First-principles data

r2SCAN gives YPd2Be2 [I4/mmm] an average volume per atom of 15.2 Å^3/atom.